Calculated properties

| compound | case | method | remark | molecular adsorption energy (negative if bound) [eV] |
|---|---|---|---|---|
| clean Cu(111) surface | tetrakis(tert-butoxo)hafnium adsorbed on a full inhibitor layer of butylphosphonic acid (bound by BuPO3H2 → PC4H10O3* + ½ H2; 5.4 per nm²), less one molecule per cell,, 1.48 nm² surface unit cell | r2SCAN+rVV10 | not checked against measurements; the reference layer relaxed to a lower form | -0.77 |